bare Ru(0001) slab, reaction Si(OH)(OtBu)3 → C12H27O4Si* + H* (by O-H scission; Si(OH)(OtBu)3 = tris(tert-butoxy)(hydroxy)silane), 1.01 nm² supercell
functional: rev-vdW-DF2//r2SCAN+rVV10
remark: not checked against measurements
ΔE_r for forming the adsorbed products from the non-interacting reactants, with the surface annealed: -2.23 eV

low-density non-crystalline InGaZnO4 (mass density 4.75 g/cm³), In atom (bonded to 5 O; 3.68 Å from the defect) at an O vacancy (charge 0; the missing O was bonded to 3 In; nearest metals In at 1.7 Å, In at 1.9 Å, In at 2.0 Å, Zn at 3.1 Å and Zn at 3.4 Å)
functional: DFT-r2SCAN
remark: not checked against measurements; a learned potential made the glass; with the core hole its sign may differ
initial-state chemical shift of the In 1s binding energy from its mean in the defect-free film: 0.08 eV
ΔE_B(In 1s, initial state) with respect to the same site in the defect-free cell: 0.16 eV

gas-phase reaction Al(OEt)3 + NH3 → Al(NH2)(OEt)2 + EtOH
functional: ωB97M-V//PBE0-D3(BJ)
remark: not checked against measurements; the saddle lies below the separated products; the reactants first form a complex; the barrier from the reactants' complex may be much higher
ΔH^‡ at 298 K for one step, referenced to isolated reactants: -35.2 kJ/mol
one-step free-energy barrier at T = 298 K and p = 1 bar, measured from the isolated reactants: 13 kJ/mol
one-step free-energy barrier at T = 500 K and p = 1 bar, measured from the isolated reactants: 46 kJ/mol
one-step free-energy barrier at T = 700 K and p = 1 bar, measured from the isolated reactants: 78 kJ/mol

hydroxylated m-ZrO2(-111) surface (coverages in nm⁻²: terminal OH 2.3, bridging OH 2.3, H2O 2.3), band of the O-H stretch of hydrogen-bonded OH2 bonded to Zr (3 modes per cell), cell area 1.3 nm²
functional: rev-vdW-DF2
bond length averaged over the stretching bonds: 1.022 angstrom

amorphous SiO2 with 4.1 OH per nm², reaction O-H* + SiH2I2 → O-SiHI2* + H2, 1.45 nm² cell, gas at 10 Pa
functional: transition-state theory on optB88-vdW//r2SCAN+rVV10
remark: r2SCAN+rVV10 missed its lab check on sticking probabilities; one patch of a glass that a learned potential made; the slab has a lower form; with estimated vibrations
log₁₀ of the net reaction rate per surface site (s⁻¹) at 150 °C, side reactions ignored: -7.5
log₁₀ of the net reaction rate per surface site (s⁻¹) at 250 °C, side reactions ignored: -6.3
log₁₀ of the net reaction rate per surface site (s⁻¹) at 350 °C, side reactions ignored: -5.5
log₁₀ of the net reaction rate per surface site (s⁻¹) at 450 °C, side reactions ignored: -4.8

NH2/NH-terminated β-Si3N4(0001) (6.0 NH2 nm⁻², 6.0 NH nm⁻²), reaction N-H* + Zr(NMe2)4 → N-Zr(NMe2)3* + HNMe2 (first ligand exchange), 1.50 nm² surface cell
functional: RPBE//r2SCAN+rVV10
remark: r2SCAN+rVV10 missed its lab check on barriers
activation barrier relative to the adsorbed state: 1.28 eV
relative energy of the transition state (zero = separated reactants): 1.84 eV
backward barrier from the adsorbed products: 0.34 eV
overall barrier height, largest energy difference between any state and a later, higher one, counting desorption: 1.84 eV

Ir(CO)2 on the Al/Ir-terminated (110) surface of IrAl
functional: rev-vdW-DF2
net charge of the adsorbed species by Bader analysis: -0.88 e
adsorbate-induced work function change, one adsorbate per 1.02 nm²: 0.31 eV
highest harmonic vibrational frequency of the adsorbate: 2008 cm^-1

aqueous conversion of [Ca(C2H3O2)(H2O)6]⁺ (dodecahedral, singlet, ligand bound by 2 carboxyl O) to [Ca(C2H3O2)(H2O)7]⁺ (square antiprismatic, singlet, ligand bound by 1 carboxyl O), balanced by liquid water; ligand, in any protonation state: acetate
functional: PBE0-D3(BJ)/SMD//B3LYP-D4 with no outer waters
remark: not checked against measurements
standard ΔG at 25 °C: 4.0 kJ/mol

amorphous HfO2 with 6.7×10¹⁴ OH/cm², reaction [C4H9O3P]H* + HfI4 → [C4H9O3P]HfI3* + HI at a full inhibitor layer of butylphosphonic acid (bound by BuPO3H2 + OH* → PC4H10O3* + H2O; 3.3 per nm²), less one molecule per cell,, 1.19 nm² supercell
functional: HSE06-D3(BJ)//r2SCAN+rVV10
remark: not checked against measurements; one patch of a glass that a learned potential made
ΔE_TS (vs. separated reactants): -0.97 eV
activation energy from the adsorbed state: 1.06 eV
energy of the adsorbed products relative to the separated reactants: -2.37 eV
overall reaction energy, separated reactants to separated products: -1.50 eV

VN(110)/FE-Hf0.5Zr0.5O2(001) (Pca2_1)/VN(110) junction at zero bias (short circuit), 8 cation planes thick, ordered alloy, rock-salt VN strained to fit the film, single domain, polarization counted from cubic fluorite
functional: r2SCAN+rVV10
remark: this method missed its lab check; the electrode is strained by up to 6.4%; an electrode reconstructed; an interface reacted; includes any change in the interface's bonding
ΔΦ_B for electrons (P away from electrode − P toward electrode): 0.33 eV
switching-induced shift of the electron injection barrier, extrapolated to a thick film (P away from minus toward the electrode): 0.35 eV
effective charge-screening length l_eff: 0.028 angstrom

C6* chain formation from the C6* ring on iridium (211), chain-C6: a chain of bare carbon atoms, ring-C6: a ring of bare carbon atoms
functional: r2SCAN+rVV10//rev-vdW-DF2
remark: the same calculation in rev-vdW-DF2 missed its lab check
forward barrier E_a,fwd, referenced to the adsorbed reactant: 0.85 eV

splitting of chemisorbed WI4 into adsorbed WI3 and an iodine adatom on Si-terminated WSi2(112) with the tetragonal structure
functional: r2SCAN+rVV10//rev-vdW-DF2
remark: the same calculation in rev-vdW-DF2 missed its lab check; the surface itself rearranges
forward barrier E_a,fwd, referenced to the adsorbed reactant: 0.06 eV

monoclinic Hf0.5Zr0.5O2 (P21/c) with La on 6.25% of its metal sites, 1.56% of its O sites vacant as charge compensation and an extra 1.56% vacant without it, fully relaxed, single Hf15Zr15La2O62 SQS
functional: DFT-HSE06
remark: not checked against measurements
ε_r^S (static, mean): 19.2
one third of the trace of the optical dielectric tensor: 4.56
lowest principal low-frequency permittivity at constant strain, electronic plus ionic: 16.3
second-largest principal static permittivity at constant strain: 19.8
largest principal low-frequency dielectric constant, clamped (fixed strain): 21.5

tetragonal TiBaO3, W_Ba defect
functional: r2SCAN with HSE06 band edges
remark: the perfect host is probably unstable at 0 K; spin-orbit coupling matters here, and is left out; less sure for a partly filled d or f shell; a charge may not be stable; the host's gap is unsure
(+4/+3) thermodynamic transition level above the valence band edge: 2.34 eV
(+4/+3) thermodynamic transition level below the conduction band edge: 0.97 eV
(+3/+2) thermodynamic transition level above the valence band edge: 2.52 eV
(+3/+2) thermodynamic transition level below the conduction band edge: 0.79 eV

SiH3N(CH3)2* → N(CH3)2* + SiH3* on Si-terminated RhSi(011) (MnP type, lattice parameters b < a < c)
functional: RPBE//rev-vdW-DF2
remark: not checked against measurements
surface reaction energy ΔE, each adsorbate in its own cell: -0.37 eV

R3m phase of InGaZnO4 with silicon impurities occupying 6.25% of the gallium lattice sites (7.7×10²⁰ per cm³), crystalline, Ga and Zn in distinct layers, ordered neutral dopants, lattice constants fixed at pristine r2SCAN values, SOC neglected
functional: TASK on r2SCAN geometries
remark: not checked against measurements
shift of the valence band maximum on doping, referenced to the host atomic cores: -0.042 eV
spectral weight P_Km(k) of the valence band edge state: 96 %
Si share of the VB edge: 0.0 %
host-core-aligned shift of the conduction band minimum (CBM) with doping: -0.065 eV
spectral weight retained by the conduction band edge: 100 %
silicon character of the conduction band edge: 0.7 %

amorphous In-Ga oxide (In:Ga = 1:1), O atom (bonded to 4 In at 2.08 to 2.23 Å), defect-free, quenched sample 1
functional: LAK on r2SCAN geometries
remark: such values missed their lab check; a learned potential made the glass
¹⁷O quadrupolar coupling constant C_Q: 1.18 MHz

Cu2O(100) model of the Cu native oxide, with 5.6 bridging OH sites per nm², bis(ethylcyclopentadienyl)ruthenium adsorbed on a full inhibitor layer of aniline (bound by aniline + OH* → C6H6N* + H2O; 4.2 per nm²), less one molecule per cell,, 1.43 nm² supercell
functional: rev-vdW-DF2//r2SCAN+rVV10
remark: not checked against measurements
molecular adsorption energy (negative if bound): -0.69 eV

the Rh vacancy on fcc Rh(111), in a larger cell of 150 sites, ideal cut
functional: DFT-PBEsol
remark: the same calculation in r2SCAN missed its lab check on pure metals' adatoms
activation energy for migration: 1.45 eV

gaseous Ti(OMe)2(SMe), name: (methanethiolato)dimethoxotitanium
functional: ωB97M-V//ωB97X-D3(BJ)
remark: not checked against measurements
adiabatic ionization energy: 6.89 eV

H-loss channel forming FeH(CO)⁻ in DEA to gaseous FeH2(CO)
functional: ωB97M-V//ωB97X-D3(BJ)
remark: not checked against measurements; a ground state's spin is unsure; spin-contaminated
thermochemical threshold at 0 K: 1.12 eV

bare monoclinic WO3(001), ordered monolayer of the amine C18H39N (R-NH2 → RNH2*, R = octadecyl), 3.69 molecules per nm², 2 per cell
functional: optB88-vdW on rev-vdW-DF2 geometries
remark: not checked against measurements
ΔE_rxn per molecule (vs uncoated surface + gas, negative if favourable): -3.68 eV

pair of neutral Ni and Re atoms in vacuum, lowest-energy state found, zero impact parameter, as a function of c.m. collision energy
functional: scalar-relativistic PBE0
remark: not checked against measurements
minimum approach distance at an energy of 300 eV: 0.854 angstrom
minimum approach distance at an energy of 1000 eV: 0.647 angstrom
minimum approach distance at an energy of 3000 eV: 0.4732 angstrom

zinc-blende AlP, Na_Al defect, growth conditions chosen to minimise the dopant's formation energy, chemical potentials of -0.71 eV (Na) and -1.18 eV (Al) referenced to the elements
functional: r2SCAN with HSE06 band edges
remark: not checked against measurements
defect formation energy of the +2 charge state for E_F at the valence band edge: 3.31 eV
defect formation energy of the -2 charge state for E_F at the valence band edge: 5.53 eV